DFT results

We ran r2SCAN on AgAuBa2Bi2 (space group No. 59) and found that its density ρ is 8.29 g/cm³, its ΔE vs. competing phases is 3 meV/atom, its crystal binding energy relative to isolated atoms is 3.35 eV atom⁻¹ and its DOS(E_F) is 0.032 per eV per atom. We ran r²SCAN+rVV10 on PbS4SnTl2 (space group No. 4) and found that its volume per atom is 27.0 Å³/atom.